{"compound": "LaIrO3", "space_group": "Pnma", "method": "r2SCAN+SOC", "remark": "The undoped crystal's own electrons and holes change the coefficient by 10 μV/K or more up to 10¹⁹ per cm³ at 900 K, and the second set's often at heavier doping and lower temperature too. Those values hang on the gap, and on giving electrons and holes the same relaxation time. r2SCAN usually makes a gap too narrow. HSE06 gives these bands a gap of 2.16 eV", "intrinsic electrical conductivity divided by the relaxation time at 600 K [×10¹⁸ per Ω m s]": 0.00044, "intrinsic electrical conductivity divided by the relaxation time at 900 K [×10¹⁸ per Ω m s]": 0.024}
{"compound": "PbNb₃S₆", "space_group": "#193", "method": "r2SCAN+SOC", "remark": "The undoped crystal's own electrons and holes change the coefficient by 10 μV/K or more up to 10²¹ per cm³ at 300 K, up to 10²¹ at 600 K and up to 10²¹ at 900 K, and the second set's often at heavier doping and lower temperature too. Those values hang on the overlap, and on giving electrons and holes the same relaxation time. r2SCAN can close a real gap. HSE06 gives these bands no gap", "undoped electrical conductivity over relaxation time along the a axis at 300 K [×10¹⁸ per Ω m s]": 140, "undoped electrical conductivity over relaxation time along the a axis at 600 K [×10¹⁸ per Ω m s]": 130, "undoped electrical conductivity over relaxation time along the a axis at 900 K [×10¹⁸ per Ω m s]": 130, "intrinsic σ/τ along c at 300 K [×10¹⁸ per Ω m s]": 5.4, "intrinsic σ/τ along c at 600 K [×10¹⁸ per Ω m s]": 5.4, "intrinsic σ/τ along c at 900 K [×10¹⁸ per Ω m s]": 5.3}
{"compound": "ZrPdGe", "space_group": "Pnma", "method": "r2SCAN+SOC", "remark": "The undoped crystal's own electrons and holes change the coefficient by 10 μV/K or more up to 10²⁰ per cm³ at 300 K, up to 10²¹ at 600 K and up to 10²¹ at 900 K, and the second set's often at heavier doping and lower temperature too. Those values, of which some even have their sign reversed, hang on the overlap, and on giving electrons and holes the same relaxation time. HSE06 gives these bands no gap", "intrinsic σ/τ along c at 300 K [×10¹⁸ per Ω m s]": 13, "intrinsic σ/τ along c at 600 K [×10¹⁸ per Ω m s]": 18, "intrinsic σ/τ along c at 900 K [×10¹⁸ per Ω m s]": 26}
{"compound": "GaSbS₃", "space_group": "#62", "method": "r2SCAN+SOC", "undoped electrical conductivity over relaxation time along the a axis at 900 K [×10¹⁸ per Ω m s]": 0.00033, "undoped conductivity σ along lattice vector b divided by scattering time τ at 900 K [×10¹⁸ per Ω m s]": 0.00056, "intrinsic σ/τ along c at 900 K [×10¹⁸ per Ω m s]": 0.00026}
{"compound": "Sc₂SiS", "space_group": "#166", "method": "HSE06+SOC", "intrinsic electrical conductivity divided by the relaxation time at 300 K [×10¹⁸ per Ω m s]": 210, "intrinsic electrical conductivity divided by the relaxation time at 600 K [×10¹⁸ per Ω m s]": 210, "intrinsic electrical conductivity divided by the relaxation time at 900 K [×10¹⁸ per Ω m s]": 220}
{"compound": "BaCaZnP₂", "space_group": "#36", "method": "HSE06+SOC", "intrinsic electrical conductivity divided by the relaxation time at 600 K [×10¹⁸ per Ω m s]": 5.2e-05, "intrinsic electrical conductivity divided by the relaxation time at 900 K [×10¹⁸ per Ω m s]": 0.0045}
{"compound": "Ba5ZrN4F2", "space_group": "Amm2", "method": "r2SCAN+SOC", "remark": "The undoped crystal's own electrons and holes change the coefficient by 10 μV/K or more up to 10¹⁸ per cm³ at 900 K, and the second set's often at heavier doping and lower temperature too. Those values hang on the gap, and on giving electrons and holes the same relaxation time. r2SCAN usually makes a gap too narrow. HSE06 gives these bands a gap of 1.81 eV", "undoped electrical conductivity over relaxation time along the a axis at 900 K [×10¹⁸ per Ω m s]": 0.0024, "undoped conductivity σ along lattice vector b divided by scattering time τ at 900 K [×10¹⁸ per Ω m s]": 0.0040, "intrinsic σ/τ along c at 900 K [×10¹⁸ per Ω m s]": 0.0020}
{"compound": "2H-MoS₂", "method": "HSE06+SOC", "undoped electrical conductivity over relaxation time along the a axis at 900 K [×10¹⁸ per Ω m s]": 0.0018, "intrinsic σ/τ along c at 900 K [×10¹⁸ per Ω m s]": 0.0010}
{"compound": "CuAuSe₄", "space_group": "#11", "method": "HSE06+SOC", "intrinsic electrical conductivity divided by the relaxation time at 300 K [×10¹⁸ per Ω m s]": 8.2e-05, "intrinsic electrical conductivity divided by the relaxation time at 600 K [×10¹⁸ per Ω m s]": 0.031, "intrinsic electrical conductivity divided by the relaxation time at 900 K [×10¹⁸ per Ω m s]": 0.29}
{"compound": "PbS2", "space_group": "Pa-3", "method": "HSE06+SOC", "intrinsic electrical conductivity divided by the relaxation time at 600 K [×10¹⁸ per Ω m s]": 0.00034, "intrinsic electrical conductivity divided by the relaxation time at 900 K [×10¹⁸ per Ω m s]": 0.020}
{"compound": "CdS", "space_group": "R3m", "method": "r2SCAN+SOC", "undoped electrical conductivity over relaxation time along the a axis at 900 K [×10¹⁸ per Ω m s]": 0.00032, "intrinsic σ/τ along c at 900 K [×10¹⁸ per Ω m s]": 0.00032}
{"compound": "BaGaGeH", "space_group": "P3m1", "method": "HSE06+SOC", "undoped electrical conductivity over relaxation time along the a axis at 600 K [×10¹⁸ per Ω m s]": 0.0019, "undoped electrical conductivity over relaxation time along the a axis at 900 K [×10¹⁸ per Ω m s]": 0.063, "intrinsic σ/τ along c at 600 K [×10¹⁸ per Ω m s]": 0.00041, "intrinsic σ/τ along c at 900 K [×10¹⁸ per Ω m s]": 0.016}